First-principles data

Calculations on kyanite (Al2SiO5) (P-1) with r2SCAN meta-GGA yield a G of 134 GPa and a Young's modulus (Y) of 327 GPa. When it is measured, the shear modulus is 96.6 GPa (kyanite, 298 K). When Al2SiO5 (sillimanite, Pnma) is measured, the Young's modulus is 236 GPa (single crystal, isotropic average).

With r2SCAN meta-GGA, we obtain for Li2CeN2 (P-3m1) a G of 68 GPa and a Young's modulus (Y) of 171 GPa.

Calculations on Sm2PdO4 (P21/c) with r2SCAN meta-GGA yield a G of 42 GPa and a Young's modulus (Y) of 117 GPa.

With r2SCAN meta-GGA, we obtain for LaHfRh (P4/nmm) a G of 20 GPa and a Young's modulus (Y) of 55 GPa.

Calculations on LaY2Pt (Pnma) (spin polarization neglected) with r2SCAN meta-GGA yield a G of 18.3 GPa and a Young's modulus (Y) of 48.9 GPa.

Calculations on NdZnAsO (P4/nmm) with r2SCAN meta-GGA yield a G of 41 GPa and a Young's modulus (Y) of 104 GPa.

With r2SCAN meta-GGA, we obtain for Zr2Mo2C3 (R-3m) a G of 130 GPa and a Young's modulus (Y) of 333 GPa.

With r2SCAN meta-GGA, we obtain for Na6CoBr8 (Fm-3m) a G of 12 GPa and a Young's modulus (Y) of 30 GPa.

Calculations on Ti2Mn4Al3 (P-3m1) with r2SCAN meta-GGA yield a G of 67 GPa and a Young's modulus (Y) of 162 GPa.

Calculations on Nb5C2 (C2/c) with r2SCAN meta-GGA yield a G of 76 GPa and a Young's modulus (Y) of 206 GPa.

With r2SCAN meta-GGA, we obtain for LiSrGaN2 (C2/m) a G of 65 GPa and a Young's modulus (Y) of 158 GPa.

With r2SCAN meta-GGA, we obtain for V6GeP (Pm-3) a G of 108 GPa and a Young's modulus (Y) of 277 GPa.

Calculations on ZrFe4Al8 (I4/mmm) with r2SCAN meta-GGA yield a G of 95 GPa and a Young's modulus (Y) of 228 GPa.

With DFT (PBEsol), we obtain for Zr5Pb3O (P63/mcm) a G of 58 GPa and a Young's modulus (Y) of 150 GPa.

With DFT (PBEsol), we obtain for MnCoSi2 (P21) a G of 134 GPa and a Young's modulus (Y) of 337 GPa.

Calculations on CaAuTl (Pnma) with r2SCAN meta-GGA yield a G of 15 GPa and a Young's modulus (Y) of 40 GPa.

Calculations on Al2Si2O7 (C2/c) with r2SCAN+rVV10 yield a G of 88 GPa and a Young's modulus (Y) of 221 GPa.

Calculations on InSbTe3 (R3m) with r2SCAN+rVV10 yield a G of 11 GPa and a Young's modulus (Y) of 29 GPa.

With r2SCAN meta-GGA, we obtain for TiPo (P63/mmc) a G of 28 GPa and a Young's modulus (Y) of 72 GPa.

Calculations on CePd2GaSi (P4/nmm) with r2SCAN meta-GGA yield a G of 39 GPa and a Young's modulus (Y) of 106 GPa.

With r2SCAN meta-GGA, we obtain for ilmenite-type manganese metastannate (R-3) a G of 54 GPa and a Young's modulus (Y) of 145 GPa.

Calculations on Mn2FeNbO6 (R3) with r2SCAN+U yield a G of 66 GPa and a Young's modulus (Y) of 175 GPa.

With r2SCAN meta-GGA, we obtain for Co4Pt3 (I4/mmm) a G of 89 GPa and a Young's modulus (Y) of 237 GPa.

Calculations on gadolinium niobate (C2/c) with r2SCAN meta-GGA yield a G of 59 GPa and a Young's modulus (Y) of 156 GPa.